Simulation summary

Q: What does HSE give for a C vacancy with added H near the interface of nitrided SiO2 on the polar faces of 4H-SiC (3.8 Å deep on the 4H-SiC side of interface 1, nitrided SiO<sub>2</sub>/Si-face 4H-SiC(0001)) (remark: one site in one model; a metastable level; this method missed its lab check)?
A: The (+3/+2) charge transition level above the VBM of 4H-SiC is 0.75 eV and the (+2/+1) charge transition level above the VBM of 4H-SiC is 0.65 eV.